Computed values

r2SCAN+rVV10 gives the reaction Si-O + HBr → Si-Br + H-O of one molecule with one Si-O bond in glassy SiO2 (at the saddle point for breaking a typical 1.62 Å bond between the Si under attack (4 O neighbors) and the leaving O (2 Si neighbors, bond angle 128°)) (remark: a learned potential made the glass) a leaving-group distance d(Si–O_lg) at the attacked Si of 1.82 Å, a distance between the attacked Si and the Br of the molecule of 2.67 Å, a Br–H distance (Br from the molecule, H the transferred atom) of 1.91 Å and a distance between the leaving-group oxygen and the transferring hydrogen of 1.03 Å.

r2SCAN+rVV10 predicts that the reaction Si-O + H2S → Si-SH + H-O of one molecule with one Si-O bond in methyl-terminated OSG (SiCOH) with Me/Si ≈ 0.67 (Si27C18O45H54 cell) (molecular precursor state at one scissile bond of 1.63 Å, chosen for a low-energy TS, Si to be attacked linked to 3 O and 1 C, leaving-group O linked to 2 Si at 140° to that bond) (remark: the glass is a bond-switching model) has a leaving-group distance d(Si–O_lg) at the attacked Si of 1.63 Å, a distance between the attacked Si and the S of the molecule of 3.86 Å, a S–H distance (S from the molecule, H the transferred atom) of 1.34 Å and a distance between the leaving-group oxygen and the transferring hydrogen of 2.98 Å.